We ran r²SCANh on ZrSnPt2Se8 (P1) (-1% biaxial strain in the (001) plane) and found that its calculated E_gap is 1.1 eV.